When Pd<sub>3</sub>Zn<sub>3</sub>SnGe (space group Pm) ((001) plane strained biaxially by +3.6%, remaining dimensions unchanged) is calculated with PET-OMat-S (machine-learned potential), the energy relative to the unstrained cell is 25.01 meV/atom and the mean in-plane stress, positive in tension is 6.247 GPa.